Calculated properties

PW91 predicts that a (10-10) slab of Hf2CN (R-3m, rhombohedral) (5.5 Å film) has an electronic density of states near the Fermi level (within about 0.2 eV) of 0.528 states/eV per atom.
DFT (r2SCAN) gives a (110) film of MoNiSi (about 10 Å thick (on the ordered crystal's own axes)) an electronic density of states near the Fermi level (within about 0.2 eV) of 0.755 states/eV per atom, a degree of spin polarisation around EF of 67.05 % and a maximum spin magnetic moment on a single atom of 1.030 Bohr magnetons.
vdW-DF-C09 predicts that a sheet of FeSe (P4/nmm, tetragonal) (3 layers) (remark: doubtful) has an electronic density of states near the Fermi level (within about 0.2 eV) of 0.730 states/eV per atom.
DFT (r2SCAN) gives a (010) slab of ThWB4 (Cmmm, orthorhombic) (4.8 Å film) an electronic density of states near the Fermi level (within about 0.2 eV) of 0.870 states/eV per atom.
DFT (LDA) predicts that MnFeB8 (P2/m, monoclinic) (remark: doubtful) has an electronic density of states near the Fermi level (within about 0.2 eV) of 0.214 states/eV per atom and a degree of spin polarisation around EF of -6.84 %.
DFT-PBE predicts that the (100) surface of MgIn3 (I4/mmm) (6.9 Å film) has an electronic density of states near the Fermi level (within about 0.2 eV) of 0.571 states/eV per atom.
DFT-PBEsol gives Hf4C3N (R-3m) an electronic density of states near the Fermi level (within about 0.2 eV) of 0.150 states/eV per atom.
DFT (LDA) gives a (111) slab of fcc Ir (4.5 Å film) an electronic density of states near the Fermi level (within about 0.2 eV) of 1.516 states/eV per atom.